compound, space group, system, theory, remark, ²⁷Al principal hyperfine constant Aii (smallest in magnitude) [MHz], intermediate-magnitude principal value of the ²⁷Al hyperfine tensor [MHz], largest-magnitude principal value of the ²⁷Al hyperfine tensor [MHz]
wurtzite AlN, "P63mc, hexagonal", "pair made of a germanium-on-aluminum substitution and a sulfur-on-nitrogen substitution, charge +1, spin 1/2, about Cs symmetry, nucleus: Al with 4 N at 1.89 to 1.90 Å, 3.33 Å from the atom with the most spin", HSE, this charge is never the stable one; the isotropic part lacks core polarization, 30.8, 31.0, 38.4